| compound | symmetry | system | theory | mean atomic volume [Å³/atom] |
|---|---|---|---|---|
| CoNi2Cu | P2/m, #10 | -0.8% uniaxial strain along [010] | DFT-PBEsol | 10.6 |